DFT results

When orthorhombic NiRuScZn (#47) is calculated with PBEsol, the average volume per atom is 13.7 A^3/atom.